Computed values

With r²SCAN+rVV10, we obtain for InGaSnF6 (P3m1) a layer height h from lowest to highest nucleus of 3.63 Å, a layer strain upon isolation from the bulk of 0.0 %, an interlayer d-spacing of the bulk of 4.99 Å and a shortest interatomic distance between layers of 3.07 Å.
With r²SCAN+U+rVV10, we obtain for trigonal Ni3Si2O5(OH)4 (P31m, no. 157) a layer height h from lowest to highest nucleus of 5.24 Å, a layer strain upon isolation from the bulk of 0.4 %, an interlayer d-spacing of the bulk of 7.19 Å and a shortest interatomic distance between layers of 2.04 Å.
Calculations on triclinic Sb2S3 (P-1, no. 2) with r²SCAN+rVV10 yield a layer height h from lowest to highest nucleus of 2.67 Å, an interlayer d-spacing of the bulk of 5.12 Å and a shortest interatomic distance between layers of 3.29 Å.
With r²SCAN+rVV10, we obtain for In2Te3 (Cm) a layer height h from lowest to highest nucleus of 7.13 Å, an interlayer d-spacing of the bulk of 10.31 Å and a shortest interatomic distance between layers of 3.95 Å.
With r²SCAN+rVV10, we obtain for rhombohedral Hf2Zr3P2Te4 (R-3m, no. 166) a layer height h from lowest to highest nucleus of 17.14 Å, a layer strain upon isolation from the bulk of 0.0 %, an interlayer d-spacing of the bulk of 20.50 Å and a shortest interatomic distance between layers of 4.01 Å.
With r²SCAN+rVV10, we obtain for monoclinic Y6CN2 (C2/m, no. 12) a layer height h from lowest to highest nucleus of 2.77 Å, an interlayer d-spacing of the bulk of 5.96 Å and a shortest interatomic distance between layers of 3.84 Å.
Calculations on C18H10FeN6Pd (Pnnm) with r²SCAN+rVV10 yield a layer height h from lowest to highest nucleus of 13.54 Å, an interlayer d-spacing of the bulk of 8.48 Å and a shortest interatomic distance between layers of 2.89 Å.
Calculations on HgInSeBr (P3m1) with r²SCAN+rVV10 yield a layer height h from lowest to highest nucleus of 5.55 Å, a layer strain upon isolation from the bulk of -0.4 %, an interlayer d-spacing of the bulk of 8.60 Å and a shortest interatomic distance between layers of 3.83 Å.